Formula; Symmetry; Case; Theory; Remark; Result
SrPdCuGe2; I-4m2, #119; -; r²SCAN; -; density of states within about 0.4 eV of the Fermi energy 0.429 states/eV per atom
Sr2Ni3; -; (100) thin film, roughly 8 Å in thickness, outermost Sr sites occupied by Ba; HSE; -; calculated energy gap 0.00 eV
zircon-type ScVO4; I41/amd; (110) surface, 12.0 Å film; vdW-DF3-opt2; -; ionisation energy 7.98 eV
orthorhombic RuB2; -; -; GGA-PBEsol; -; density of states within about 0.4 eV of the Fermi energy 0.257 states/eV per atom
SnGe2Si5; P3m1, #156; cobalt-on-silicon substitution (site 4 of 10), 1 in every 30 substituted; r²SCAN; -; "lattice parameter a 3.955 Å; c lattice constant 26.24 Å; avg. dopant–NN distance (4 neighbors) 2.235 Å; per-atom volume change ΔV/V0 -0.866 %"
BaSb3; C2/m, #12; bismuth-on-antimony substitution (3-fold site), 1 in every 24 substituted; r2SCAN+SOC; doubtful: it includes the strain energy of another functional's geometry; ΔE_sub 0.20 eV
RbMg4Bi3; P4/mmm, #123; neutral native magnesium interstitial, pure-element reservoirs, 32-atom supercell; HSE; doubtful: it includes the strain energy of another functional's geometry; formation energy E_f 1.52 eV
CsAgAu2Se2; C2/m, #12; neutral missing cesium atom, supercell size: 36 atoms; HSE; -; "calculated maximum bandgap in the neighbourhood of the Fermi energy 2.369 eV; calculated occupied-unoccupied gap 0.000 eV"
gamma-Nb4N3; I4/mmm, #139; gold-on-niobium substitution (5-fold site), 1 in every 20 substituted; GGA-PBEsol; -; ΔE_sub 3.81 eV
Cd2Hg3Te5(100) surface; Imm2, #44; 4.6 Å thin film; r²SCAN; -; surface formation energy 0.16 J m⁻²
Ca2Pd3Ga; R-3m, #166; tantalum-on-calcium substitution, doped with 12.5% tantalum; r2SCAN+SOC; -; density of states within about 0.4 eV of the Fermi energy 0.475 states/eV per atom
Nb2Mo4IrAl; Pm; neutral C interstitial, 32-atom cell; HSE; -; density of states within about 0.4 eV of the Fermi energy 0.654 states/eV per atom